Calculated properties

r2SCAN run on Pt3Ag2Au4 (space group Cm), (100) surface finished: E_surf = 1.19 J/m²